Simulation summary

Zr4NbZn5 [P4/mmm] was studied in PET-MAD-S 1.6 (machine-learned potential) (remark: doubtful: the cell is unstable against strain in DFT), where its stiffness matrix element C11 equals 111.1 GPa, its stiffness matrix element C12 equals 130.3 GPa, its stiffness matrix element C13 equals 111.0 GPa, its stiffness matrix element C33 equals 129.7 GPa and its stiffness matrix element C44 equals 47.94 GPa. trigonal ScInCrWO8 [P3m1, no. 156] was studied in DFT-PBEsol, where its onset of the high-absorption region (α ≥ 10/μm) equals 2.060 eV, its reflectivity R(λ = 589 nm) equals 25.58 %, its index of refraction n for 589 nm light equals 2.896, its extinction coefficient κ (λ = 589 nm) equals 0.622, its index of refraction n for 193 nm light equals 1.824 and its extinction coefficient κ (λ = 193 nm) equals 1.554. Within DFT-PBEsol, monoclinic CaMg2Hg3O6 [C2/m, no. 12] is found to have a K0 of 92 GPa. Within SCAN+rVV10, monoclinic ordered Nb2Te2.5S0.5 [Cm, no. 8] is found to have an average DOS within approximately ±0.4 eV of the Fermi level of 0.458 states/eV per atom.